formula, symmetry, method, mixing energy relative to ZnSe and HgSe in the F-43m structure [meV atom⁻¹]
ZnHgSe2, P-4m2, DFT (LDA), 16.98